DFT results

trigonal In₂GaAl₃N₆ (P3m1), at 5 GPa | PBEsol+D3(BJ) | harmonic mean of the directional hole effective masses: 0.649 m_0
Ga3AlN4 (Amm2), at 1.5 GPa | GLLB-SC | harmonic mean of the directional hole effective masses: 0.493 m_0